Relaxed structures from a DFT study of the C vacancy at the Si core of the basal 90° Shockley partial in SiC (P63mc)

They can include metastable forms and reference structures, such as a clean host or a free molecule. Learned potentials proposed many of the starting structures, and made any amorphous part.

The defect in the perfect supercell (C447Si448), relaxed in r2SCAN:
895
Lattice="18.6574 -20.1532 -1.5388 18.6574 20.1532 1.5388 0 0 12.3107" pbc="T T T"
Si 17.738 -17.586 0
C 17.749 -15.707 0
Si 15.977 -15.099 0
Si 21.312 -15.126 0
C 15.984 -13.215 0
C 21.319 -13.235 0
Si 14.209 -12.589 0
Si 19.544 -12.597 0
Si 24.873 -12.605 0
C 14.214 -10.697 0
C 19.546 -10.702 0
C 24.876 -10.709 0
Si 10.662 -10.079 0
Si 15.992 -10.075 0
Si 21.323 -10.081 0
Si 26.653 -10.082 0
C 10.666 -8.191 -0.001
C 15.994 -8.187 0
C 21.324 -8.192 0
C 26.655 -8.192 0
Si 7.117 -7.568 -0.001
Si 12.442 -7.558 0
Si 17.771 -7.558 0
Si 23.101 -7.561 0
Si 28.432 -7.559 0
C 7.126 -5.676 -0.002
C 12.445 -5.664 0
C 17.772 -5.663 0
C 23.102 -5.666 0
C 28.432 -5.664 0
Si 5.352 -5.06 -0.001
Si 10.669 -5.042 -0.001
Si 15.996 -5.039 0
Si 21.325 -5.041 0
Si 26.655 -5.041 0
Si 31.988 -5.036 0
C 5.369 -3.174 -0.007
C 10.67 -3.154 -0.001
C 15.995 -3.15 0
C 21.324 -3.152 0
C 26.654 -3.152 0
C 31.986 -3.147 0
Si 3.602 -2.563 -0.013
Si 8.895 -2.525 -0.001
Si 14.219 -2.519 0
Si 19.547 -2.52 0
Si 24.876 -2.521 0
Si 30.206 -2.518 -0.001
C 3.584 -0.671 -0.016
C 8.889 -0.63 -0.001
C 14.216 -0.624 0
C 19.545 -0.625 0
C 24.873 -0.627 0
C 30.194 -0.624 -0.003
C 35.476 -0.614 0.006
Si 5.343 -0.02 0
Si 10.664 -0.003 -0.001
Si 15.992 0 0
Si 21.321 -0.002 0
Si 26.649 -0.002 -0.001
Si 37.2 0.088 0.161
C 18.617 -18.205 1.541
Si 20.41 -17.655 1.534
C 20.426 -15.753 1.534
C 15.095 -15.73 1.54
Si 18.649 -15.111 1.541
C 13.322 -13.223 1.539
C 18.655 -13.224 1.54
C 23.982 -13.242 1.535
Si 16.877 -12.592 1.539
Si 22.208 -12.603 1.538
C 11.55 -10.701 1.539
C 16.88 -10.698 1.539
C 22.211 -10.707 1.538
Si 13.326 -10.075 1.539
Si 18.658 -10.077 1.539
Si 23.988 -10.083 1.538
C 8.003 -8.196 1.539
C 13.329 -8.188 1.539
C 18.659 -8.189 1.539
C 23.989 -8.193 1.539
C 29.321 -8.189 1.539
Si 9.779 -7.562 1.539
Si 15.106 -7.557 1.539
Si 20.436 -7.559 1.539
Si 25.766 -7.561 1.539
C 9.784 -5.668 1.539
C 15.108 -5.662 1.539
C 20.437 -5.664 1.539
C 25.767 -5.666 1.539
C 31.099 -5.661 1.539
Si 8.009 -5.049 1.539
Si 13.332 -5.04 1.539
Si 18.66 -5.04 1.539
Si 23.99 -5.042 1.539
Si 29.321 -5.039 1.539
C 8.013 -3.16 1.539
C 13.332 -3.151 1.539
C 18.659 -3.151 1.539
C 23.989 -3.153 1.539
C 29.319 -3.15 1.539
Si 6.239 -2.535 1.539
Si 11.556 -2.521 1.539
Si 16.883 -2.519 1.539
Si 22.212 -2.521 1.539
Si 27.541 -2.521 1.539
Si 32.871 -2.515 1.539
C 6.23 -0.64 1.539
C 11.552 -0.626 1.539
C 16.881 -0.624 1.539
C 22.21 -0.626 1.539
C 27.536 -0.626 1.539
C 32.835 -0.62 1.539
Si 2.652 -0.205 1.538
Si 8.002 -0.009 1.539
Si 13.328 -0.001 1.539
Si 18.657 -0.001 1.539
Si 23.986 -0.003 1.539
Si 29.31 -0.001 1.539
Si 34.594 0.011 1.539
C 2.596 1.773 1.539
C 7.993 1.879 1.539
C 13.326 1.888 1.539
C 18.656 1.888 1.539
C 23.985 1.886 1.539
C 29.311 1.888 1.539
C 34.628 1.902 1.539
Si 4.406 2.459 1.539
Si 9.77 2.515 1.539
Si 15.102 2.52 1.539
Si 20.432 2.519 1.539
Si 25.761 2.517 1.539
Si 31.086 2.522 1.539
C 4.419 4.373 1.539
C 9.769 4.41 1.539
C 15.102 4.415 1.539
C 20.432 4.414 1.539
C 25.762 4.412 1.539
C 31.09 4.416 1.539
Si 7.99 5.03 1.539
Si 13.325 5.039 1.539
Si 18.656 5.039 1.539
Si 23.985 5.035 1.539
Si 29.314 5.038 1.539
C 7.993 6.92 1.539
C 13.326 6.928 1.539
C 18.657 6.928 1.539
C 23.987 6.924 1.538
C 29.316 6.926 1.539
Si 11.549 7.557 1.539
Si 16.88 7.56 1.539
Si 22.21 7.555 1.539
Si 27.54 7.555 1.539
C 22.213 9.449 1.538
C 27.543 9.449 1.538
C 11.551 9.452 1.539
C 16.882 9.456 1.539
Si 13.329 10.078 1.539
Si 18.659 10.079 1.539
Si 23.992 10.068 1.537
C 13.331 11.968 1.539
C 18.662 11.969 1.54
C 23.997 11.952 1.535
Si 15.108 12.602 1.539
Si 20.44 12.593 1.538
C 15.109 14.497 1.54
C 20.448 14.486 1.541
Si 18.681 15.141 1.557
C 18.698 17.057 1.573
Si 16.895 17.653 1.554
Si 37.199 0.087 2.916
Si 17.749 -17.614 3.086
C 17.757 -15.724 3.084
Si 15.983 -15.106 3.08
Si 21.316 -15.124 3.074
C 15.987 -13.22 3.078
C 21.319 -13.234 3.076
Si 14.211 -12.592 3.078
Si 19.544 -12.596 3.078
Si 24.873 -12.605 3.075
C 14.214 -10.698 3.078
C 19.546 -10.701 3.078
C 24.876 -10.709 3.076
Si 10.662 -10.079 3.078
Si 15.992 -10.075 3.078
Si 21.323 -10.08 3.077
Si 26.653 -10.082 3.077
C 10.666 -8.191 3.078
C 15.994 -8.187 3.078
C 21.325 -8.191 3.077
C 26.655 -8.192 3.078
Si 7.117 -7.568 3.079
Si 12.442 -7.558 3.078
Si 17.771 -7.557 3.078
Si 23.101 -7.561 3.078
Si 28.432 -7.559 3.078
C 7.126 -5.676 3.08
C 12.445 -5.664 3.078
C 17.772 -5.663 3.078
C 23.102 -5.666 3.078
C 28.432 -5.664 3.078
Si 5.352 -5.06 3.078
Si 10.669 -5.042 3.079
Si 15.996 -5.039 3.078
Si 21.325 -5.041 3.078
Si 26.655 -5.041 3.078
Si 31.988 -5.036 3.078
C 5.369 -3.174 3.084
C 10.67 -3.154 3.079
C 15.995 -3.15 3.078
C 21.324 -3.152 3.078
C 26.654 -3.152 3.078
C 31.986 -3.147 3.078
Si 3.602 -2.563 3.091
Si 8.895 -2.525 3.079
Si 14.219 -2.519 3.078
Si 19.547 -2.52 3.078
Si 24.876 -2.521 3.078
Si 30.206 -2.518 3.079
C 3.583 -0.671 3.093
C 8.889 -0.63 3.079
C 14.216 -0.624 3.078
C 19.545 -0.625 3.078
C 24.873 -0.627 3.078
C 30.194 -0.624 3.08
C 35.475 -0.614 3.072
Si 5.343 -0.02 3.077
Si 10.664 -0.003 3.078
Si 15.992 0 3.078
Si 21.322 -0.002 3.078
Si 26.649 -0.002 3.078
Si 31.965 0.003 3.082
C 5.32 1.867 3.077
C 10.659 1.886 3.078
C 15.991 1.889 3.078
C 21.32 1.887 3.078
C 26.649 1.886 3.078
C 31.972 1.892 3.079
Si 7.099 2.509 3.075
Si 12.437 2.519 3.078
Si 17.768 2.52 3.078
Si 23.097 2.518 3.078
Si 28.425 2.519 3.078
Si 33.745 2.529 3.08
C 7.1 4.404 3.076
C 12.436 4.414 3.078
C 17.767 4.415 3.078
C 23.097 4.412 3.078
C 28.426 4.413 3.078
Si 5.319 5.018 3.074
Si 10.658 5.035 3.078
Si 15.991 5.039 3.078
Si 21.321 5.037 3.078
Si 26.65 5.036 3.078
Si 31.976 5.042 3.079
C 10.66 6.925 3.078
C 15.992 6.929 3.078
C 21.322 6.926 3.078
C 26.652 6.924 3.078
Si 8.883 7.553 3.077
Si 14.215 7.56 3.078
Si 19.545 7.558 3.078
Si 24.876 7.553 3.078
Si 30.204 7.558 3.078
C 8.885 9.448 3.078
C 24.879 9.446 3.078
C 14.218 9.455 3.078
C 19.547 9.454 3.078
Si 10.662 10.075 3.078
Si 15.995 10.081 3.078
Si 21.325 10.073 3.078
Si 26.656 10.07 3.078
C 15.998 11.972 3.078
C 21.331 11.961 3.078
Si 12.441 12.597 3.078
Si 17.776 12.605 3.078
Si 23.117 12.575 3.078
C 17.778 14.504 3.078
C 23.135 14.455 3.078
Si 15.998 15.123 3.078
Si 21.364 15.07 3.078
C 21.429 16.92 3.078
C 15.997 17.011 3.078
Si 19.736 17.676 3.079
C 0.869 -0.6 4.505
Si 18.649 -20.142 4.576
C 18.649 -18.259 4.61
Si 20.428 -17.637 4.612
C 15.096 -15.734 4.618
C 20.428 -15.742 4.615
Si 18.652 -15.111 4.618
C 13.324 -13.224 4.617
C 18.656 -13.223 4.618
C 23.985 -13.234 4.616
Si 16.879 -12.593 4.617
Si 22.208 -12.602 4.615
C 11.55 -10.701 4.617
C 16.881 -10.699 4.617
C 22.211 -10.706 4.616
Si 13.327 -10.076 4.617
Si 18.658 -10.077 4.617
Si 23.988 -10.083 4.616
C 8.002 -8.194 4.619
C 13.329 -8.188 4.617
C 18.659 -8.188 4.616
C 23.99 -8.193 4.616
C 29.321 -8.189 4.617
Si 9.778 -7.561 4.618
Si 15.106 -7.557 4.617
Si 20.436 -7.559 4.616
Si 25.767 -7.561 4.617
C 9.782 -5.667 4.618
C 15.108 -5.662 4.617
C 20.437 -5.664 4.616
C 25.767 -5.666 4.617
C 31.1 -5.661 4.617
Si 8.007 -5.045 4.618
Si 13.332 -5.039 4.617
Si 18.66 -5.04 4.616
Si 23.99 -5.042 4.616
Si 29.321 -5.04 4.617
C 8.011 -3.157 4.62
C 13.332 -3.151 4.617
C 18.66 -3.151 4.617
C 23.989 -3.153 4.617
C 29.32 -3.151 4.617
Si 6.237 -2.53 4.622
Si 11.556 -2.521 4.617
Si 16.883 -2.519 4.617
Si 22.212 -2.521 4.616
Si 27.541 -2.521 4.617
Si 32.878 -2.514 4.614
C 6.226 -0.635 4.621
C 11.552 -0.626 4.617
C 16.881 -0.624 4.617
C 22.209 -0.626 4.617
C 27.536 -0.626 4.618
C 32.857 -0.619 4.62
Si 2.656 -0.007 4.591
Si 7.999 -0.006 4.618
Si 13.328 -0.001 4.617
Si 18.657 -0.001 4.617
Si 23.985 -0.003 4.617
Si 29.311 -0.001 4.619
Si 34.629 0.011 4.621
C 2.656 1.88 4.609
C 7.991 1.882 4.615
C 13.325 1.888 4.617
C 18.656 1.888 4.617
C 23.985 1.886 4.617
C 29.311 1.888 4.618
C 34.634 1.898 4.619
Si 4.433 2.508 4.614
Si 9.769 2.516 4.616
Si 15.102 2.52 4.617
Si 20.432 2.519 4.617
Si 25.761 2.517 4.617
Si 31.087 2.522 4.619
C 4.436 4.403 4.617
C 9.769 4.411 4.616
C 15.102 4.415 4.617
C 20.432 4.414 4.617
C 25.762 4.412 4.617
C 31.09 4.416 4.618
Si 7.99 5.031 4.615
Si 13.325 5.039 4.617
Si 18.656 5.039 4.617
Si 23.985 5.035 4.617
Si 29.314 5.038 4.617
C 7.993 6.92 4.615
C 13.326 6.928 4.617
C 18.657 6.928 4.617
C 23.987 6.924 4.617
C 29.316 6.926 4.617
Si 11.549 7.557 4.617
Si 16.88 7.56 4.617
Si 22.21 7.555 4.617
Si 27.54 7.555 4.617
C 22.213 9.449 4.617
C 27.543 9.449 4.617
C 11.551 9.452 4.617
C 16.882 9.456 4.617
Si 13.329 10.078 4.617
Si 18.659 10.079 4.616
Si 23.992 10.068 4.619
C 13.33 11.967 4.617
C 18.662 11.969 4.615
C 23.997 11.952 4.621
Si 15.108 12.602 4.616
Si 20.44 12.593 4.617
C 15.109 14.497 4.616
C 20.448 14.486 4.614
Si 18.681 15.141 4.599
C 18.697 17.056 4.583
Si 16.895 17.653 4.602
C 3.538 -0.627 6.147
C 35.534 -0.616 6.148
C 17.784 14.513 6.144
C 16.006 17.013 6.146
Si 19.558 17.66 6.13
Si 17.764 -17.633 6.155
C 17.764 -15.738 6.155
Si 15.987 -15.112 6.155
Si 21.318 -15.12 6.155
C 15.99 -13.224 6.155
C 21.32 -13.231 6.155
Si 14.213 -12.594 6.155
Si 19.545 -12.594 6.155
Si 24.874 -12.602 6.155
C 14.216 -10.7 6.155
C 19.546 -10.7 6.155
C 24.876 -10.706 6.155
Si 10.663 -10.079 6.156
Si 15.993 -10.076 6.155
Si 21.323 -10.08 6.155
Si 26.653 -10.081 6.155
C 10.666 -8.19 6.156
C 15.994 -8.188 6.155
C 21.325 -8.191 6.155
C 26.655 -8.192 6.155
Si 7.112 -7.562 6.156
Si 12.442 -7.558 6.156
Si 17.771 -7.557 6.155
Si 23.102 -7.561 6.155
Si 28.432 -7.559 6.156
C 7.114 -5.667 6.156
C 12.444 -5.663 6.156
C 17.772 -5.663 6.155
C 23.102 -5.666 6.155
C 28.433 -5.664 6.156
Si 5.337 -5.044 6.155
Si 10.668 -5.041 6.156
Si 15.996 -5.039 6.155
Si 21.325 -5.041 6.155
Si 26.655 -5.042 6.156
Si 31.99 -5.036 6.155
C 5.336 -3.155 6.156
C 10.669 -3.152 6.157
C 15.996 -3.15 6.155
C 21.324 -3.152 6.155
C 26.654 -3.153 6.156
C 31.991 -3.147 6.154
Si 3.557 -2.522 6.154
Si 8.893 -2.523 6.158
Si 14.219 -2.519 6.155
Si 19.547 -2.52 6.155
Si 24.877 -2.522 6.156
Si 30.21 -2.519 6.155
C 8.886 -0.628 6.158
C 14.217 -0.624 6.155
C 19.545 -0.625 6.155
C 24.873 -0.627 6.156
C 30.201 -0.624 6.158
Si 5.322 -0.008 6.152
Si 10.662 -0.002 6.157
Si 15.993 0 6.155
Si 21.321 -0.002 6.155
Si 26.648 -0.002 6.156
Si 31.976 0.002 6.159
C 5.323 1.881 6.154
C 10.659 1.886 6.155
C 15.991 1.889 6.155
C 21.32 1.887 6.155
C 26.648 1.886 6.156
C 31.975 1.891 6.157
Si 7.101 2.513 6.154
Si 12.436 2.519 6.155
Si 17.768 2.52 6.155
Si 23.096 2.518 6.155
Si 28.424 2.519 6.156
Si 33.75 2.525 6.158
C 7.103 4.408 6.155
C 12.436 4.414 6.155
C 17.767 4.415 6.155
C 23.097 4.412 6.155
C 28.426 4.413 6.156
Si 5.326 5.03 6.154
Si 10.658 5.036 6.155
Si 15.991 5.04 6.156
Si 21.32 5.037 6.155
Si 26.65 5.036 6.156
Si 31.978 5.041 6.156
C 10.66 6.925 6.155
C 15.992 6.929 6.156
C 21.321 6.926 6.156
C 26.652 6.924 6.156
Si 8.882 7.553 6.155
Si 14.215 7.56 6.155
Si 19.545 7.559 6.156
Si 24.876 7.553 6.156
Si 30.205 7.558 6.156
C 8.885 9.449 6.155
C 24.879 9.447 6.157
C 14.218 9.456 6.155
C 19.547 9.455 6.156
Si 10.662 10.075 6.155
Si 15.995 10.082 6.155
Si 21.325 10.075 6.156
Si 26.656 10.071 6.157
C 15.999 11.974 6.155
C 21.327 11.963 6.156
Si 12.441 12.597 6.155
Si 17.777 12.61 6.151
Si 23.106 12.589 6.156
C 23.109 14.483 6.155
Si 16.002 15.125 6.151
Si 21.331 15.11 6.156
C 21.332 16.996 6.154
Si 18.649 -20.142 7.734
C 18.649 -18.259 7.7
Si 20.428 -17.637 7.698
C 15.096 -15.734 7.693
C 20.428 -15.742 7.696
Si 18.652 -15.111 7.692
C 13.324 -13.224 7.694
C 18.656 -13.223 7.693
C 23.985 -13.234 7.695
Si 16.879 -12.593 7.694
Si 22.208 -12.602 7.695
C 11.551 -10.701 7.694
C 16.881 -10.699 7.694
C 22.211 -10.706 7.694
Si 13.327 -10.076 7.694
Si 18.658 -10.077 7.694
Si 23.988 -10.083 7.695
C 8 -8.192 7.694
C 13.33 -8.188 7.694
C 18.659 -8.188 7.694
C 23.99 -8.193 7.694
C 29.322 -8.189 7.694
Si 9.777 -7.559 7.694
Si 15.107 -7.557 7.694
Si 20.436 -7.559 7.694
Si 25.767 -7.561 7.694
C 9.779 -5.665 7.694
C 15.108 -5.662 7.694
C 20.437 -5.665 7.694
C 25.767 -5.666 7.694
C 31.102 -5.66 7.694
Si 8.002 -5.042 7.694
Si 13.332 -5.039 7.694
Si 18.66 -5.04 7.694
Si 23.99 -5.042 7.694
Si 29.322 -5.04 7.694
C 8.001 -3.153 7.694
C 13.332 -3.15 7.694
C 18.66 -3.151 7.694
C 23.988 -3.153 7.694
C 29.322 -3.151 7.694
Si 6.222 -2.524 7.694
Si 11.556 -2.52 7.694
Si 16.883 -2.519 7.694
Si 22.212 -2.521 7.694
Si 27.543 -2.521 7.694
Si 32.878 -2.514 7.694
C 0.88 -0.614 7.694
C 6.211 -0.629 7.694
C 11.553 -0.625 7.694
C 16.881 -0.624 7.694
C 22.209 -0.626 7.694
C 27.537 -0.626 7.694
C 32.872 -0.62 7.694
Si 2.658 0 7.694
Si 7.992 -0.005 7.694
Si 13.328 0 7.694
Si 18.657 0 7.694
Si 23.985 -0.003 7.694
Si 29.312 -0.001 7.694
Si 34.651 0.006 7.694
C 2.658 1.887 7.694
C 7.991 1.884 7.694
C 13.325 1.889 7.694
C 18.656 1.888 7.694
C 23.984 1.886 7.694
C 29.311 1.888 7.694
C 34.643 1.894 7.694
Si 4.436 2.514 7.694
Si 9.769 2.516 7.694
Si 15.102 2.52 7.694
Si 20.432 2.519 7.694
Si 25.76 2.518 7.694
Si 31.087 2.522 7.694
C 4.438 4.408 7.694
C 9.769 4.411 7.694
C 15.102 4.416 7.694
C 20.432 4.414 7.694
C 25.761 4.412 7.694
C 31.089 4.416 7.694
Si 7.992 5.033 7.694
Si 13.325 5.039 7.694
Si 18.656 5.039 7.694
Si 23.985 5.036 7.694
Si 29.313 5.038 7.694
C 7.994 6.922 7.694
C 13.326 6.928 7.694
C 18.657 6.929 7.694
C 23.986 6.924 7.695
C 29.316 6.926 7.694
Si 11.549 7.557 7.694
Si 16.88 7.561 7.694
Si 22.21 7.556 7.694
Si 27.54 7.555 7.695
C 27.544 9.449 7.695
C 11.551 9.452 7.694
C 16.882 9.457 7.694
C 22.212 9.451 7.695
Si 13.329 10.079 7.694
Si 18.658 10.082 7.694
Si 23.99 10.072 7.695
C 13.332 11.968 7.694
C 18.66 11.973 7.693
C 23.993 11.961 7.695
Si 15.109 12.603 7.694
Si 20.439 12.598 7.695
C 15.113 14.499 7.692
C 20.441 14.492 7.694
Si 18.669 15.131 7.689
C 18.671 17.024 7.684
Si 16.889 17.644 7.689
Si 17.749 -17.614 9.224
C 17.757 -15.723 9.227
Si 15.983 -15.106 9.23
Si 21.316 -15.124 9.237
C 15.987 -13.22 9.232
C 21.319 -13.234 9.234
Si 14.211 -12.592 9.233
Si 19.544 -12.596 9.232
Si 24.873 -12.605 9.235
C 14.215 -10.698 9.233
C 19.546 -10.701 9.233
C 24.876 -10.709 9.234
Si 10.662 -10.078 9.232
Si 15.992 -10.075 9.233
Si 21.323 -10.08 9.233
Si 26.653 -10.082 9.234
C 10.666 -8.19 9.232
C 15.994 -8.187 9.233
C 21.325 -8.191 9.233
C 26.655 -8.192 9.233
Si 7.112 -7.562 9.233
Si 12.442 -7.558 9.232
Si 17.771 -7.557 9.233
Si 23.101 -7.561 9.233
Si 28.432 -7.559 9.233
C 7.114 -5.667 9.233
C 12.444 -5.663 9.232
C 17.772 -5.663 9.233
C 23.102 -5.666 9.233
C 28.433 -5.664 9.233
Si 5.337 -5.044 9.233
Si 10.668 -5.041 9.232
Si 15.996 -5.039 9.233
Si 21.325 -5.041 9.233
Si 26.655 -5.042 9.233
Si 31.99 -5.036 9.234
C 5.336 -3.155 9.233
C 10.669 -3.152 9.232
C 15.996 -3.15 9.233
C 21.324 -3.152 9.233
C 26.654 -3.153 9.233
C 31.991 -3.147 9.234
Si 3.557 -2.522 9.234
Si 8.893 -2.523 9.231
Si 14.219 -2.519 9.233
Si 19.547 -2.52 9.233
Si 24.877 -2.522 9.233
Si 30.21 -2.519 9.233
C 3.538 -0.627 9.241
C 8.886 -0.628 9.231
C 14.217 -0.624 9.233
C 19.545 -0.625 9.233
C 24.873 -0.627 9.233
C 30.201 -0.624 9.231
C 35.534 -0.616 9.241
Si 5.322 -0.008 9.236
Si 10.662 -0.002 9.232
Si 15.993 0 9.233
Si 21.321 -0.002 9.233
Si 26.648 -0.002 9.232
Si 31.976 0.002 9.23
C 5.323 1.881 9.235
C 10.659 1.886 9.233
C 15.991 1.889 9.233
C 21.32 1.887 9.233
C 26.648 1.886 9.233
C 31.975 1.891 9.231
Si 7.101 2.513 9.234
Si 12.436 2.519 9.233
Si 17.768 2.52 9.233
Si 23.096 2.518 9.233
Si 28.424 2.519 9.232
Si 33.75 2.525 9.231
C 7.103 4.408 9.233
C 12.436 4.414 9.233
C 17.767 4.415 9.233
C 23.096 4.412 9.233
C 28.425 4.413 9.233
Si 5.326 5.03 9.234
Si 10.658 5.036 9.233
Si 15.991 5.04 9.233
Si 21.32 5.038 9.233
Si 26.649 5.036 9.233
Si 31.978 5.041 9.232
C 10.66 6.925 9.233
C 15.992 6.929 9.233
C 21.321 6.927 9.233
C 26.651 6.924 9.233
Si 8.882 7.553 9.234
Si 14.215 7.56 9.233
Si 19.545 7.561 9.233
Si 24.875 7.555 9.233
Si 30.205 7.558 9.233
C 8.885 9.449 9.233
C 24.878 9.449 9.233
C 14.217 9.456 9.233
C 19.546 9.457 9.233
Si 10.662 10.075 9.233
Si 15.995 10.082 9.233
Si 21.324 10.076 9.233
Si 26.655 10.073 9.233
C 15.997 11.973 9.233
C 21.326 11.965 9.233
Si 12.442 12.598 9.233
Si 17.775 12.608 9.233
Si 23.104 12.593 9.233
C 17.779 14.506 9.233
C 23.105 14.488 9.233
Si 16 15.124 9.233
Si 21.329 15.115 9.233
C 16.002 17.013 9.233
C 21.327 17.004 9.233
Si 19.552 17.645 9.233
C 18.617 -18.204 10.77
Si 20.41 -17.655 10.777
C 20.426 -15.753 10.777
C 15.095 -15.73 10.77
Si 18.649 -15.112 10.77
C 13.322 -13.223 10.772
C 18.655 -13.224 10.77
C 23.982 -13.242 10.775
Si 16.877 -12.592 10.771
Si 22.208 -12.603 10.773
C 11.55 -10.701 10.771
C 16.881 -10.698 10.772
C 22.211 -10.707 10.772
Si 13.326 -10.075 10.771
Si 18.658 -10.077 10.772
Si 23.988 -10.083 10.772
C 8.002 -8.194 10.77
C 13.329 -8.188 10.771
C 18.659 -8.189 10.772
C 23.99 -8.193 10.772
C 29.321 -8.189 10.772
Si 9.778 -7.561 10.771
Si 15.106 -7.557 10.772
Si 20.436 -7.559 10.772
Si 25.766 -7.561 10.772
C 9.782 -5.667 10.77
C 15.108 -5.662 10.772
C 20.437 -5.664 10.772
C 25.767 -5.666 10.772
C 31.1 -5.661 10.772
Si 8.007 -5.045 10.77
Si 13.332 -5.039 10.771
Si 18.66 -5.039 10.772
Si 23.99 -5.042 10.772
Si 29.321 -5.04 10.772
C 8.011 -3.157 10.768
C 13.332 -3.151 10.771
C 18.66 -3.151 10.772
C 23.989 -3.153 10.772
C 29.32 -3.151 10.771
Si 6.237 -2.53 10.766
Si 11.556 -2.521 10.771
Si 16.883 -2.519 10.772
Si 22.212 -2.521 10.772
Si 27.541 -2.521 10.771
Si 32.878 -2.514 10.775
C 6.226 -0.635 10.768
C 11.552 -0.626 10.771
C 16.881 -0.624 10.772
C 22.209 -0.626 10.772
C 27.536 -0.626 10.771
C 32.857 -0.619 10.769
Si 2.656 -0.007 10.797
Si 7.999 -0.006 10.77
Si 13.328 -0.001 10.771
Si 18.657 0 10.772
Si 23.985 -0.003 10.772
Si 29.311 -0.001 10.769
Si 34.63 0.011 10.768
C 2.656 1.88 10.78
C 7.991 1.882 10.773
C 13.325 1.888 10.772
C 18.656 1.888 10.772
C 23.985 1.886 10.772
C 29.311 1.888 10.771
C 34.634 1.898 10.769
Si 4.433 2.508 10.774
Si 9.769 2.516 10.773
Si 15.102 2.52 10.772
Si 20.432 2.519 10.772
Si 25.761 2.517 10.772
Si 31.087 2.522 10.77
C 4.436 4.403 10.772
C 9.769 4.411 10.773
C 15.102 4.415 10.772
C 20.432 4.414 10.772
C 25.762 4.412 10.772
C 31.09 4.416 10.771
Si 7.99 5.031 10.773
Si 13.325 5.039 10.772
Si 18.656 5.039 10.772
Si 23.985 5.036 10.772
Si 29.314 5.038 10.771
C 7.993 6.92 10.773
C 13.326 6.928 10.772
C 18.657 6.929 10.772
C 23.986 6.924 10.771
C 29.316 6.926 10.771
Si 11.549 7.557 10.772
Si 16.88 7.561 10.772
Si 22.21 7.556 10.772
Si 27.54 7.555 10.771
C 27.543 9.449 10.771
C 11.552 9.452 10.772
C 16.882 9.457 10.772
C 22.212 9.451 10.771
Si 13.329 10.079 10.772
Si 18.658 10.082 10.773
Si 23.99 10.072 10.771
C 13.332 11.968 10.772
C 18.66 11.973 10.774
C 23.993 11.961 10.771
Si 15.109 12.603 10.773
Si 20.439 12.598 10.772
C 15.113 14.499 10.774
C 20.441 14.492 10.772
Si 18.669 15.131 10.777
C 18.671 17.024 10.783
Si 16.889 17.644 10.777
C 0.869 -0.6 10.883
Si 31.965 0.003 12.306
C 5.32 1.867 12.312
C 10.659 1.886 12.311
C 15.991 1.889 12.311
C 21.32 1.887 12.311
C 26.649 1.886 12.31
C 31.972 1.892 12.309
Si 7.099 2.509 12.314
Si 12.437 2.519 12.311
Si 17.768 2.52 12.311
Si 23.097 2.518 12.311
Si 28.425 2.519 12.31
Si 33.745 2.53 12.308
C 7.1 4.404 12.312
C 12.436 4.414 12.311
C 17.767 4.415 12.311
C 23.097 4.412 12.311
C 28.426 4.413 12.31
Si 5.319 5.018 12.314
Si 10.658 5.035 12.311
Si 15.991 5.04 12.311
Si 21.321 5.037 12.311
Si 26.65 5.036 12.31
Si 31.976 5.042 12.31
C 10.66 6.925 12.311
C 15.992 6.929 12.311
C 21.321 6.926 12.31
C 26.652 6.924 12.31
Si 8.883 7.553 12.311
Si 14.215 7.56 12.311
Si 19.545 7.559 12.311
Si 24.876 7.553 12.31
Si 30.204 7.558 12.31
C 8.885 9.448 12.311
C 24.879 9.447 12.309
C 14.218 9.456 12.311
C 19.547 9.455 12.311
Si 10.662 10.075 12.311
Si 15.995 10.082 12.311
Si 21.325 10.075 12.31
Si 26.656 10.071 12.309
C 15.999 11.974 12.312
C 21.327 11.963 12.31
Si 12.441 12.597 12.311
Si 17.777 12.61 12.316
Si 23.106 12.589 12.31
C 17.784 14.513 12.322
C 23.109 14.483 12.311
Si 16.002 15.125 12.316
Si 21.331 15.11 12.31
C 16.007 17.013 12.32
C 21.332 16.996 12.312
Si 19.558 17.661 12.336
